DFT results

| Compound | Symmetry | Case | Theory | Remark | Binding energy E_b of one inserted Ag atom [eV] |
|---|---|---|---|---|---|
| Zn4GaSbSe8 | #81 | silver in an interstitial position | r²SCAN+rVV10 | may include the filling of a band | -0.18 |